First-principles data

DFT (PBEsol) run on isolated Zn atom on a single WS2 layer (remark: the same calculation in r2SCAN+rVV10 missed its lab check on metal adatoms) finished: adatom binding energy relative to the free atom (negative = bound) = -0.119 eV
DFT (PBEsol) run on Bi adatom on Pd(100) (remark: the same calculation in r2SCAN+rVV10 missed its lab check on metal adatoms) finished: adatom binding energy relative to the free atom (negative = bound) = -5.251 eV
RPBE run on a single Cu adatom on Al(111) with Sn in a quarter of its top layer (remark: the same calculation in r2SCAN+rVV10 missed its lab check on metal adatoms; the adatom is metastable, as it's lower once it enters or rearranges the surface; the added element's arrangement is assumed) finished: adatom binding energy relative to the free atom (negative = bound) = -2.588 eV
rev-vdW-DF2 run on a single Ge adatom on Si(100)-(2×1), with one Cl on each dimer atom (remark: not checked against measurements; the adatom is metastable, as it's lower once it enters or rearranges the surface) finished: adatom binding energy relative to the free atom (negative = bound) = -1.787 eV
RPBE run on single Ge adatom, θ-TaN(0001) with full NH coverage in place of the next N (remark: not checked against measurements; an idealized termination) finished: adatom binding energy relative to the free atom (negative = bound) = -2.564 eV
rev-vdW-DF2 run on single P atom adsorbed on monolayer 1T-HfS2 (remark: not checked against measurements) finished: adatom binding energy relative to the free atom (negative = bound) = -1.403 eV